{"compound": "decomposition SiIN(CH3)2* → N(CH3)2* + SiI* on MoSi2(110) (tetragonal, Mo/Si-terminated)", "method": "harmonic transition-state theory on optB88-vdW//rev-vdW-DF2", "remark": "the same calculation in rev-vdW-DF2 missed its lab check on barriers; an adsorbate has partly split", "log10 kf(200 °C) in s⁻¹": 3.5, "log10 kf(300 °C) in s⁻¹": 5.3, "log10 kf(400 °C) in s⁻¹": 6.5}
{"compound": "dissociation of adsorbed CH3C(CH2)(CH3)N into adsorbed CH3C(CH2)CH3 and N on B-precovered Mo(110) (23.2 B atoms per nm²)", "system": "slab area 1.12 × 10⁻¹⁴ cm² per cell", "method": "rev-vdW-DF2", "C–N distance in the transition state, breaking bond [angstrom]": 2.45, "magnitude of the TS imaginary frequency with the slab atoms held fixed [cm⁻¹]": 96, "transition-state net Bader charge of the adsorbate [e]": -1.84, "zero-point energy correction to the forward activation energy [eV]": -0.11}
{"compound": "the aqueous cleavage of the Si-Si bond of SiH(OSiH3)2-SiH3 (a cluster model of silicon's native oxide) by water (helped by NH3)", "system": "3 further explicit waters, etchant at 1 mol/L, associative path", "method": "LC-ωPBE-D3(BJ)/SMD//B3LYP-D4", "remark": "this method missed its lab check", "ΔGRC relative to isolated reactants (T = 25 °C) [kJ/mol]": 33.6, "free energy of TS1 (Si–O formation with H transfer) relative to the isolated reactants at 25 °C [kJ/mol]": 48.0, "Gibbs free energy of the first intermediate (adduct) relative to the separated reactants at 25 °C [kJ/mol]": 30.6, "Gibbs free energy of TS2 (Si–Si bond cleavage) relative to the separated reactants at 25 °C [kJ/mol]": 61.5, "Gibbs free energy of the second intermediate (bond cleaved, new group on the central atom) relative to the separated reactants at 25 °C [kJ/mol]": 32.2, "free energy of the product complex with respect to the isolated reactants at 25 °C [kJ/mol]": -94.5}
{"compound": "Be at an Ni site in a-Ni55W45", "system": "averaged over the different sites", "method": "RPBE on r2SCAN geometries", "remark": "not checked against measurements; a learned potential made the glass", "site-substitution energy against elemental bulk Be and Ni [eV]": -0.24}